Calculated properties

According to HSE06-D3(BJ)//r²SCAN+rVV10, the reaction RuCp2 → Ru(C5H5)* + C5H5* (RuCp2 = bis(cyclopentadienyl)ruthenium) on monoclinic HfO₂(1̄11) hydroxylated to 2.3 OH/nm² at terminal sites and 2.3 OH/nm² at bridging sites (1.31 nm² of surface per supercell) (remark: r2SCAN+rVV10 missed its lab check on barriers) has an apparent barrier (transition state vs. separated reactants) of 1.12 eV.